DFT results

crystal	symmetry	case	functional	result
beta-silver gallium oxide	-	-	DFT-r2SCAN	elastic constant C$_{44}$ 21.8 GPa; elastic constant C$_{55}$ 15.7 GPa; elastic constant C$_{66}$ 7.8 GPa
Bi2 Ca1 Pd4	No. 136	-	DFT-r2SCAN	mean Bader atomic volume of calcium 14.8 Å3; mean Bader atomic volume of palladium 19.4 Å3; mean Bader atomic volume of bismuth 26.5 Å3
Co1 Ir2 La6	No. 14	-	DFT-r2SCAN	cobalt electric field gradient (V$_{zz}$) 3.88 ×10²¹ V/m²; η$_{Q}$(Co) 0.22; Co NQCC (absolute value) 39.4 MHz; highest NQR transition frequency for Co 8.40 MHz
Sr2Rh4Sb3As	P-4m2	121Sb Mössbauer spectrum	DFT-r2SCAN	average Mössbauer isomer shift (IS) referenced to InSb 1.58 mm/s
In6 Sr1	No. 125	-	DFT-r2SCAN	5s orbital population per In atom (occupied states) 1.2; normalized first moment of the occupied In 5s projected density of states about E$_{F}$ -5.32 eV; 5p orbital population per In atom (occupied states) 2.1; normalized first moment of the occupied In 5p projected density of states about E$_{F}$ -2.88 eV
MnF$_{3}$ (manganese trifluoride)	No. 14	-	r2SCAN+U	effective DOS N$_{v}$ (T = 300 K) 2.1e+20 cm^-3; ΔE to next VB (same spin) 0.09 eV; energy separation between the spin-up and spin-down valence-band maxima 2.23 eV
C10H8Br2Cl2CuN2	P21/c	-	r2SCAN+rVV10 shifted to the HSE06 gap	E$_{onset}$ (direct absorption, α = 1/μm) 3.44 eV; calculated absorption onset relative to the band gap 0.01 eV; E$_{onset}$ (direct absorption, α = 10/μm) 5.17 eV; linear absorption coefficient (direct transitions, 589 nm) 0.00 per μm; photovoltaic efficiency limit of a 0.5 μm film from direct optical transitions 0.5 %
Fe1 Pt2	No. 63	-	r2SCAN + SOC	magnetic anisotropy constant K 1.82 MJ/m³; E$_{MCA}$ 0.49 meV per magnetic atom; anisotropy field 4.3 T; dimensionless magnetic hardness (κ) 1.42; upper bound on (BH)_max 226 kJ/m³; magnetic polarization J (spin only) 1.07 T
HfZr5	P6/mmm	-	DFT-r2SCAN	nearest-neighbour spacing d(Zr–Zr) 2.90 angstrom; NN Hf–Zr separation 3.14 angstrom
Cs2 F12 K1 Mn3	No. 15	-	r2SCAN+U	K$_{0}$ 32 GPa
Al4 Pt1 Sr1	No. 63	-	DFT-r2SCAN	interband part of Im ε(ω) at a photon energy of 3 eV 13; interband part of Im ε(ω) at a photon energy of 5 eV 5.5
C3 In3 Nb2 Sc4	No. 15	-	DFT-r2SCAN	g(E$_{F}$) 0.49 per eV per atom
Cu$_{2}$Mo(NH$_{3}$)$_{4}$(CN)$_{8}$	No. 43	-	r2SCAN+rVV10	effective DOS N$_{v}$ (T = 300 K) 3.4e+20 cm^-3; ΔE to next VB (same spin) 0.00 eV; energy separation between the spin-up and spin-down valence-band maxima 0.05 eV
Cu1 Sc2 Se4	No. 227	-	DFT-r2SCAN	modulus of elasticity in shear 22.6 GPa; Young's modulus E 61.2 GPa; Poisson coefficient 0.35; ρ 4.84 g cm⁻³; inverse volume compressibility 68.7 GPa; universal elastic anisotropy index 0.14
AlNbO4	Pnc2	-	DFT-r2SCAN	bulk-to-shear modulus ratio 2.42; P-wave velocity V$_{P}$ 8.03 km s⁻¹; shear wave velocity 4.15 km s⁻¹; v$_{m}$ 4.64 km s⁻¹; Debye temperature T$_{D}$ 640 K; κ$_{min}$ 1.9 W/mK
Al1 Ti5	No. 65	-	DFT-r2SCAN	atomic volume 17.0 Å³/atom